With r2SCAN, we obtain for the H_{i}-Sn_{C} associate in cubic C (Fd-3m, cubic) (spin state with total moment 1 μB for defect charge 0 and 0 μB for defect charge -1) (remark: the pair isn't bound at some charges; such values missed their lab check) a relaxation energy in charge state 0, from the equilibrium geometry of charge state -1 of 0.26 eV, a S (q = 0, from the q = -1 geometry) of 4.4, a ħΩ (charge 0, 0/-1 configuration coordinate) of 59 meV, a relaxation energy in charge state -1, from the equilibrium geometry of charge state 0 of 0.31 eV, a S (q = -1, from the q = 0 geometry) of 4.4 and a ħΩ (charge -1, 0/-1 configuration coordinate) of 71 meV. Calculations on Co on Ti's site in tetragonal SrTiO3 (I4/mcm) (net spin 1 μB at charge 0 and 2 μB at charge -1, in a metastable form at charge -1) with HSE06 (remark: the spin is unsure; a lower electronic state was found; depends on the cell's size; may include a distortion of the host itself; such values missed their lab check) yield a relaxation energy in charge state 0, from the equilibrium geometry of charge state -1 of 1.08 eV, a S (q = 0, from the q = -1 geometry) of 24, a ħΩ (charge 0, 0/-1 configuration coordinate) of 36 meV, a relaxation energy in charge state -1, from the equilibrium geometry of charge state 0 of 1.16 eV, a S (q = -1, from the q = 0 geometry) of 23 and a ħΩ (charge -1, 0/-1 configuration coordinate) of 43 meV.